Formula  Symmetry  Functional  Result
MgGeTe2  P4/mmm  PET-OMAD-S (machine-learned potential)  compression modulus 52 GPa
rubidium uranium oxide Rb2UO4  No. 139  revTPSS  reciprocal of the direction-averaged inverse hole effective mass 3.119 mₑ